{"formula": "PdSr2Ba3", "sg": "Immm", "xc": "r²SCAN", "D(E) averaged from about 0.2 eV below to about 0.2 eV above EF [states/eV per atom]": 0.957}
{"formula": "AlCu2IrSc4", "sg": "R-3m", "xc": "LDA", "D(E) averaged from about 0.2 eV below to about 0.2 eV above EF [states/eV per atom]": 0.614}